First-principles data

compound & symmetry & case & functional & result \\
\hline
SrLaAgTe₂S & Cmcm, no. 63 & free carriers (electrons) & r2SCAN + spin-orbit coupling & S (900 K, doping 1e+18 cm⁻³) -586 μV K⁻¹; S (900 K, doping 1e+19 cm⁻³) -394 μV K⁻¹; S (900 K, doping 1e+20 cm⁻³) -207 μV K⁻¹; S (900 K, doping 1e+21 cm⁻³) -74 μV K⁻¹ \\
V₂O₃(OH)₂ & C2/m, no. 12 & - & r2SCAN+U+rVV10 & phonon cutoff frequency 3219 cm⁻¹; highest zone-centre LO frequency 3219 cm⁻¹; first moment of the normalized phonon density of states 661 cm⁻¹; θ_D (from mean phonon frequency) 1268 K; max. phononic bandgap width 1768 cm⁻¹; E_ZPE 122.9 meV/atom \\
Ba₂Ca₂Sb₂O & I4/mmm, no. 139 & calculated at 600 K & r2SCAN+rVV10 & third-order force as a percentage of the second-order force for classical thermal displacements 22; percentage contribution of four-phonon processes to the scattering of heat-carrying phonons 19; 100 × κ_C/(κ_P + κ_C) 9 \\
CoGeTe₃ & R3̄, no. 148 & calculated at 600 K & r2SCAN+rVV10 & third-order force as a percentage of the second-order force for classical thermal displacements 22; percentage contribution of four-phonon processes to the scattering of heat-carrying phonons 13; 100 × κ_C/(κ_P + κ_C) 2 \\
MgAl₂Te₄ & I4̄, no. 82 & free carriers (electrons) & r2SCAN + spin-orbit coupling & S (300 K, doping 1e+18 cm⁻³) -524 μV K⁻¹; S (300 K, doping 1e+19 cm⁻³) -328 μV K⁻¹; S (300 K, doping 1e+20 cm⁻³) -152 μV K⁻¹; S (300 K, doping 1e+21 cm⁻³) -54 μV K⁻¹ \\
monopotassium phosphoramidate (KPO₃NH₃) & P2₁/c, no. 14 & free carriers (electrons) & r2SCAN + spin-orbit coupling & S (300 K, doping 1e+18 cm⁻³) -419 μV K⁻¹; S (300 K, doping 1e+19 cm⁻³) -227 μV K⁻¹; S (300 K, doping 1e+20 cm⁻³) -76 μV K⁻¹ \\
Ca₆MnN₅ & P6₃/mcm, no. 193 & calculated at 600 K & r2SCAN & phonon frequency below which 50% of the heat is carried 73 cm⁻¹; phonon frequency below which 90% of the heat is carried 216 cm⁻¹ \\
KPrO₂ & R3̄m, no. 166 & free carriers (electrons) & HSE06 & S (600 K, doping 1e+18 cm⁻³) -638 μV K⁻¹; S (600 K, doping 1e+19 cm⁻³) -441 μV K⁻¹; S (600 K, doping 1e+20 cm⁻³) -247 μV K⁻¹; S (600 K, doping 1e+21 cm⁻³) -90 μV K⁻¹ \\
Tl2SnAs2S6 & P-3 & - & r2SCAN and r2SCAN+rVV10 & static relative permittivity 17 \\
soddyite (U₂SiO₈·2H₂O) & - & - & r2SCAN & U root mean square displacement (1D RMSD) at 298 K 0.086 angstrom; H root mean square displacement (1D RMSD) at 298 K 0.229 angstrom; Si root mean square displacement (1D RMSD) at 298 K 0.077 angstrom; O root mean square displacement (1D RMSD) at 298 K 0.123 angstrom \\
Hf₂Pd₂InBi & I4̄2d, no. 122 & - & HSE06 + spin-orbit coupling & σ_aa/τ at zero doping and T = 300 K 0.00046 ×10¹⁸ per Ω m s; σ_aa/τ at zero doping and T = 600 K 0.12 ×10¹⁸ per Ω m s; σ_aa/τ at zero doping and T = 900 K 1.0 ×10¹⁸ per Ω m s; undoped electrical conductivity over relaxation time along the c axis at 300 K 0.00035 ×10¹⁸ per Ω m s; undoped electrical conductivity over relaxation time along the c axis at 600 K 0.11 ×10¹⁸ per Ω m s; undoped electrical conductivity over relaxation time along the c axis at 900 K 0.93 ×10¹⁸ per Ω m s \\
triclinic ruthenium tetraphosphide & - & free carriers (electrons) & HSE06 + spin-orbit coupling & S (300 K, doping 1e+18 cm⁻³) -489 μV K⁻¹; S (300 K, doping 1e+19 cm⁻³) -299 μV K⁻¹; S (300 K, doping 1e+20 cm⁻³) -158 μV K⁻¹; S (300 K, doping 1e+21 cm⁻³) -73 μV K⁻¹ \\